Computed values

LDA predicts that InGa<sub>3</sub>N<sub>4</sub> (#6) (-2% uniaxial strain along [010]) has an electron effective mass m* of 0.10 m₀.
rVV10 gives ScVSiGe (#26) (-2.4% biaxial strain in the (100) plane, other dimensions held) an electronic density of states near the Fermi level (within about 0.2 eV) of 0.348 states/eV per atom.
PBEsol predicts that Cu<sub>3</sub>Zn<sub>2</sub>Al<sub>5</sub> (#8) has an atomic volume of 15 A^3/atom.
PBEsol predicts that CdInGaS<sub>4</sub> (#16) has an electron effective mass m* of 0.19 m₀.
PBEsol predicts that silicon(IV) oxide (#15) (+1.6% uniaxial strain along [001]) has an electron effective mass m* of 0.55 m₀. In the lab, SiO2 (amorphous) shows an electron mass of 0.5 m_e (film, tunnelling effective mass, thermally grown thin oxide, Fowler-Nordheim tunnelling).
PBE predicts that KBiSn<sub>2</sub>O<sub>6</sub> (#38) (-2% uniaxial strain along [010]) has an atomic volume of 14 A^3/atom.
PBE gives TlO<sub>4</sub>Cl (#216) (+3% biaxial strain in the (001) plane, other dimensions held) an E(ε) − E(0) of 1.767 meV/atom and an average in-plane normal stress (+ tensile, − compressive) of 0.664 GPa.
LAK gives Mo<sub>12</sub>Pt<sub>2</sub>AgAl (#10) an atomic volume of 16 A^3/atom.
PET-OMat-S (machine-learned potential) predicts that Ti<sub>3</sub>V<sub>3</sub>C<sub>2</sub>N<sub>4</sub> (#12) (+2.4% biaxial strain in the (001) plane) has an atomic volume of 10 A^3/atom.
r2SCAN predicts that CuIn<sub>2</sub> (#164) has an atomic volume of 21 A^3/atom.
PET-OMat-S (machine-learned potential) predicts that Ta<sub>2</sub>Se<sub>8</sub>I (#97) (+1.6% biaxial strain in the (001) plane) has an E(ε) − E(0) of 1.363 meV/atom and an average in-plane normal stress (+ tensile, − compressive) of 0.455 GPa.
PW91 predicts that Co<sub>4</sub>Al<sub>3</sub>Fe (#123) (+1% biaxial strain in the (100) plane) has a magnetic moment of 0.7 μB per atom.
rSCAN gives WMoSeTe<sub>3</sub> (#156) (-0.5% biaxial strain in the (0001) plane) a calculated E<sub>g</sub> (direct) of 0.767 eV.
GFN1-xTB (tight binding) gives In<sub>2</sub>Ga<sub>3</sub>AlP<sub>6</sub> (#156) (remark: without LO-TO splitting) a maximum zone-center phonon frequency (no LO-TO splitting) of 398 cm^-1.
PBEsol predicts that BaSrZr<sub>2</sub>O<sub>6</sub> (#38) (+0.5% biaxial strain in the (001) plane) has an electron effective mass m* of 0.51 m₀.
rSCAN predicts that TaNbSe<sub>3</sub> (#11) has an electronic density of states near the Fermi level (within about 0.2 eV) of 0.397 states/eV per atom.